| Compound | Case | Theory | Remark | σ<sub>peak</sub> (O K-edge absorption, 1st of 3 peaks) [Mb] | O K-edge absorption cross section at the 2nd of 3 peaks [Mb] | O K-edge XAS peak height (absolute cross section, 3rd of 3 peaks) [Mb] |
|---|---|---|---|---|---|---|
| amorphous InGaZnO4 of low density (5.24 g/cm³) | O atom (neighbours Ga at 1.82 Å (which has 4 O), Ga at 1.91 Å (4 O), Ga at 1.92 Å (4 O); 1.84 Å from the defect) at an O vacancy (charge +2; the missing O was bonded to 1 In and 2 Ga; nearest metals Ga at 1.9 Å, Ga at 2.2 Å, In at 2.7 Å, Ga at 3.2 Å and Zn at 3.5 Å), 1 eV broadening, energy scale calibrated to ZnO's measured peak | r²SCAN with half a core hole | not checked against measurements; a learned potential made the glass | 0.85 | 1.14 | 0.78 |